Computed values

According to LAK with a full core hole on r2SCAN geometries, an O atom (neighbours Ga at 1.83 Å (which has 4 O), Ga at 1.90 Å (5 O), Zn at 1.97 Å (4 O)) in underdense amorphous InGaZnO$_4$ of density 5.53 g/cm³ (defect-free, quenched sample 4, 1 eV broadening, energy scale calibrated to ZnO's measured peak) (remark: such values missed their lab check; a learned potential made the glass) has an O K-edge absorption onset at a cross section of 0.25 Mb of 532.54 eV, an E$_{centroid}$ (O K-edge XAS, 528–548 eV) of 538.59 eV and an O K-edge NEXAFS peak energy (sole peak) of 535.0 eV.